Calculated properties

| formula | space group | method | arithmetic mean of the Voigt and Reuss shear moduli [GPa] | modulus of elasticity (Hill average) [GPa] | Hill-averaged Poisson ratio | polycrystalline P-wave velocity [km s⁻¹] | transverse sound velocity vt of the polycrystalline aggregate [km s⁻¹] | elastic-constant Debye temperature TD [K] |
|---|---|---|---|---|---|---|---|---|
| MgCa2S3 | Immm | PET-OMAD-S (machine-learned potential) | 40.95 | 100.8 | 0.230 | 6.602 | 3.908 | 469.3 |